With HSE06, we obtain for an interstitial hydrogen atom next to a chlorine-for-oxygen substitution (H<sub>i</sub>–Cl<sub>O</sub>) in monoclinic zirconium oxide (P2<sub>1</sub>/c) (charge +1, spin 1/2, on the O site with 3 Zr at a mean 2.09 Å, about C1 symmetry, nucleus: Zr with 6 O at 2.11 to 2.27 Å and 1 Cl at 2.44 Å, with the most spin) (remark: hardly checked against measurements for such a metal; this charge is never the stable one; much of the isotropic part may be the PAW potential's error; the isotropic part is numerically unsure by about 3 MHz; the orbital term is left out, and may be large; the isotropic part lacks core polarization) an isotropic ⁹¹Zr hyperfine coupling a of 83.4 MHz.